(dimethylamino)dimethyl(octyl)silane adsorbed on amorphous Al<sub>2</sub>O<sub>3</sub> with 7.2×10¹⁴ OH/cm² (2.22 nm² periodic slab model) was studied in ωB97M-V//r2SCAN+rVV10 (remark: not checked against measurements; crowded by its periodic images; one patch of a glass that a learned potential made; the slab has a lower form), where its ΔE<sub>ads</sub> for the molecularly adsorbed state (negative = stable) equals -1.96 eV.
Tetrakis(dimethylamido)hafnium adsorbed on a full inhibitor layer of iodoethane (bound by EtI → C2H5* + I*; 1.7 per nm²), less one molecule per cell, on amorphous HfO<sub>2</sub> with 6.7×10¹⁴ OH/cm² (1.19 nm² periodic slab model) was studied in HSE06-D3(BJ)//r2SCAN+rVV10 (remark: not checked against measurements; includes a rearrangement of the surface; one patch of a glass that a learned potential made), where its ΔE<sub>ads</sub> for the molecularly adsorbed state (negative = stable) equals -1.73 eV.
Within optB88-vdW//r2SCAN+rVV10, MoCl5 adsorbed on a full inhibitor layer of (dimethylamino)dimethyl(octyl)silane (bound by SiMe2(nOct)(NMe2) → SiC11H26N* + CH3*; 1.3 per nm²) on bare W(110) (1.48 nm² cell) (remark: not checked against measurements; the inhibitors move aside, over an unknown barrier) is found to have a ΔE<sub>ads</sub> for the molecularly adsorbed state (negative = stable) of -5.34 eV.
Within r2SCAN+rVV10, MoCl5 adsorbed on a full inhibitor layer of pivalic acid (bound by tBuCOOH → C5H9O2* + ½ H2; 3.9 per nm²), less one molecule per cell, on clean TiN (100) facet (1.78 nm² periodic slab model) (remark: not checked against measurements; the adsorbed precursor is ionized, so this holds only at about one per cell) is found to have a ΔE<sub>ads</sub> for the molecularly adsorbed state (negative = stable) of -1.76 eV.